Al<sub>4</sub>PAs<sub>2</sub>Sb (space group P-4m2, no. 115) was studied in DFT (PBEsol) (remark: doubtful), where its ε(0) equals 11.9.
Within DFT (r2SCAN), Cs<sub>4</sub>Li<sub>4</sub>Te<sub>3</sub>S (space group I4mm, no. 107) is found to have an ε(0) of 9.3.
Al<sub>2</sub>SnSe (space group I-42d, no. 122) was studied in DFT (PBEsol) (remark: doubtful), where its ε(0) equals 16.6.
Sc<sub>3</sub>In<sub>2</sub>GaN<sub>6</sub> (space group P3m1, no. 156) (under +3.38% shear between [1-100] and [0001]) was studied in DFT (PBEsol) (remark: doubtful), where its ε(0) equals 13.3.
Ac<sub>2</sub>NOCl (space group P3m1, no. 156) was studied in DFT (r2SCAN), where its ε(0) equals 11.9.
SnGe2SiO8 (space group C2/m) was studied in DFT (PBEsol), where its ε(0) equals 14.7.
Ba<sub>2</sub>GaO<sub>3</sub>Br (space group P4/nmm, no. 129) was studied in DFT (r2SCAN), where its ε(0) equals 16.1.
Within DFT (PBEsol), Na<sub>2</sub>GaI<sub>3</sub> (space group Immm, no. 71) is found to have an ε(0) of 13.5.
Ga<sub>5</sub>PAs<sub>4</sub> (space group Imm2, no. 44) was studied in DFT (PBEsol) (remark: doubtful), where its ε(0) equals 15.2.
Within DFT (PBEsol), NaScTi<sub>2</sub>O<sub>6</sub> (space group R3, no. 146) is found to have an ε(0) of 34.4.
Lu<sub>2</sub>C<sub>3</sub>N<sub>6</sub> (space group C2/m, no. 12) was studied in DFT (r2SCAN), where its ε(0) equals 10.8.
magnesium boronitride (space group P6<sub>3</sub>/mmc, no. 194) (+3% strain along [1-100], no Poisson relaxation) was studied in DFT (PBEsol) (remark: doubtful), where its ε(0) equals 9.7.
zinc metagermanate (space group C2/c, no. 15) was studied in DFT (PBEsol), where its ε(0) equals 11.6.
Within DFT (PBEsol), orthorhombic barium silicide (+1.5% axial strain in the [001] direction) (remark: doubtful) is found to have an ε(0) of 20.4.
Within DFT (PBEsol), MgAl<sub>2</sub>Se<sub>4</sub> (space group I-42m, no. 121) (under biaxial strain of +3% in the (001) plane) is found to have an ε(0) of 8.5.
Within DFT (PBEsol), CsLiZnTe<sub>2</sub> (space group P3m1, no. 156) (remark: doubtful) is found to have an ε(0) of 10.6.